With WC, we obtain for Al2GaSb3 (P3m1) a V/N of 29.5 Å^3/atom. With DFT (PBE), we obtain for Dy2IrNi (Fm-3m) a net magnetization of 2.42 μB/atom. With HSE06@PBE, we obtain for W2MoO9 (Cmmm) (+1.5% biaxial strain in the (100) plane) a calculated direct gap E_g,dir of 2.600 eV. Calculations on InSb (Immm) (-1% biaxial strain in the (100) plane) with DFT (PBEsol) yield a mean density of states in a window of roughly ±0.2 eV centred on E_F of 0.398 states/eV per atom, a mean Fermi speed of 12.54 10⁵ m/s, an E_strain of 2.463 meV per atom and a direction-averaged in-plane stress σ_ip (positive for tension) of -1.043 GPa.